Calculated properties

With DFT-HSE06, we obtain for the (010) CdS3Te2Zn4 surface in Imm2 (8.1 Å thick layer) a γ_surf of 0.30 J m⁻².